According to rev-vdW-DF2, CHCH2OH adsorbed on Ru(0001) has a net QTAIM charge on the adsorbate of -0.41 e, a work function shift on adsorption at 1 adsorbate per 1.02 nm² of -0.65 eV and a maximum harmonic vibrational wavenumber of the adsorbate of 3492 cm-1.